Simulation summary

Ru₄Ni(001) slab in Immm, No. 71, 19.6-Å-thick slab
functional: r²SCAN+rVV10
vacuum work function: 4.51 eV

ordered Ba₀.₅Ca₀.₅F(101̄0) slab in R3̄m, No. 166, 5.0-Å-thick slab
functional: SOGGA
remark: doubtful
vacuum work function: 2.59 eV

HfAu2Zn in Fm-3m, (110) surface, 4.6 Å film
functional: r²SCAN+SOC
vacuum work function: 4.45 eV

Sr₄Zn(101) slab in I4/m, No. 87, 11.2-Å-thick slab
functional: WC
vacuum work function: 1.07 eV

Mg₃Ir₂PtIn₃(101̄0) slab in P6̄2m, No. 189, 6.6-Å-thick slab
functional: HSE06
remark: doubtful
vacuum work function: 4.19 eV

BaZn₃Ga(100) slab in I4mm, No. 107, 6.7-Å-thick slab
functional: BEEF-vdW
vacuum work function: 3.40 eV

ZrWO₄(110) slab in I4₁/amd, No. 141, 5.2-Å-thick slab
functional: r²SCAN
vacuum work function: 3.29 eV

Zr₆Ru₅Pd(001) slab in Immm, No. 71, 13.8-Å-thick slab
functional: HISS
vacuum work function: 4.17 eV

RhIn₂, (101̄0)-cut slab, thickness ≈ 13 Å, Ga substituted for the outermost In
functional: GGA-PBEsol
vacuum work function: 4.49 eV

MoRuAl4 in Cmmm, (010) surface, 16.9 Å film
functional: GGA-PBEsol
vacuum work function: 3.84 eV

CaIrCoSi₂(100) slab in I4̄m2, No. 119, 5.9-Å-thick slab
functional: r²SCAN
vacuum work function: 4.25 eV

Y₄Ga₂O(100) slab in I4/mmm, No. 139, 6.7-Å-thick slab
functional: GGA-PBEsol
vacuum work function: 2.92 eV

RhPtPd₂Ga₂(110) slab in Pmc2₁, No. 26, 7.2-Å-thick slab
functional: r²SCAN
vacuum work function: 4.73 eV

TiSi(100) slab in Cmmm, No. 65, 16.2-Å-thick slab
functional: rVV10
vacuum work function: 4.06 eV

Ni3Si4 in C2/m, (001) surface, 4.5 Å film
functional: r²SCAN+rVV10
vacuum work function: 4.63 eV

Sc₂Ag₂C(112̄0) slab in R3̄m, No. 166, 9.7-Å-thick slab
functional: r²SCAN
vacuum work function: 2.99 eV